AlBN2 (11-20) surface (space group P3m1, No. 156), d_slab = 5.7 Å
functional: LDA
remark: doubtful: it includes the strain energy of another functional's geometry
surface energy γ: 1.00 J/m^2